Q: What does r2SCAN+D3 give for amorphous Ge29As27Se44 (remark: a learned potential made the glass)?
A: The energy of formation per atom is -0.0646 eV per atom.

Task: estimate the DFT (r2SCAN) result for amorphous Si78Ta22 oxynitride with 23% N (remark: a learned potential made the glass).
Answer: energy of formation per atom -2.403 eV per atom

Task: estimate the DFT (r2SCAN) result for a-Al₂₁.₂Mg₁₄La₅.₁Si₂.₁O₅₇.₆ (remark: a learned potential made the glass).
Answer: energy of formation per atom -3.106 eV per atom

Task: estimate the DFT (r2SCAN) result for a-Si₂₂.₄Al₁₃.₁O₆₄.₅ (remark: a learned potential made the glass).
Answer: energy of formation per atom -2.969 eV per atom

Task: estimate the DFT (r2SCAN) result for a-Si₃₅.₈O₄₉.₄N₁₄.₈ (remark: a learned potential made the glass).
Answer: energy of formation per atom -2.381 eV per atom

Task: estimate the r2SCAN+D3 result for a-GeAsS (atomic ratio Ge:As:S = 28:27:45) (remark: a learned potential made the glass).
Answer: energy of formation per atom -0.125 eV per atom

Task: estimate the r2SCAN+D3 result for a-GeSiTeSe (atomic ratio Ge:Si:Te:Se = 38:20:23.1:18.9) (remark: a learned potential made the glass).
Answer: energy of formation per atom 0.0135 eV per atom

Task: estimate the r2SCAN+D3 result for a-SiS (atomic ratio Si:S = 18:82) (remark: a learned potential made the glass).
Answer: energy of formation per atom -0.312 eV per atom

Task: estimate the r2SCAN+D3 result for a-Ge₃Te₇ (remark: a learned potential made the glass).
Answer: energy of formation per atom 0.0593 eV per atom

Q: What does r2SCAN+D3 give for a-GaGeTeSe (atomic ratio Ga:Ge:Te:Se = 7:40:32.9:20.1) (remark: a learned potential made the glass)?
A: The energy of formation per atom is -0.0786 eV per atom.

Task: estimate the r2SCAN+D3 result for a-GaAsTeS (atomic ratio Ga:As:Te:S = 6:24:46.2:23.8) (remark: a learned potential made the glass).
Answer: energy of formation per atom -0.0487 eV per atom

Task: estimate the DFT (r2SCAN) result for a-Si₂₂.₈Y₁₁.₆Al₅.₆O₃₇.₂N₂₂.₈ (remark: a learned potential made the glass).
Answer: energy of formation per atom -2.451 eV per atom

Task: estimate the r2SCAN+D3 result for a-GaGeSbSe (atomic ratio Ga:Ge:Sb:Se = 12:11.5:8:68.5) (remark: a learned potential made the glass).
Answer: energy of formation per atom -0.265 eV per atom

Task: estimate the r2SCAN+D3 result for a-GeSeS (atomic ratio Ge:Se:S = 22:42.9:35.1) (remark: a learned potential made the glass).
Answer: energy of formation per atom -0.135 eV per atom

Task: estimate the r2SCAN+D3 result for amorphous Ge14Sb9Se60.8Te16.2 (remark: a learned potential made the glass).
Answer: energy of formation per atom -0.0929 eV per atom

Q: What does r2SCAN+D3 give for a-GeTe (atomic ratio Ge:Te = 22:78) (remark: a learned potential made the glass)?
A: The energy of formation per atom is 0.0662 eV per atom.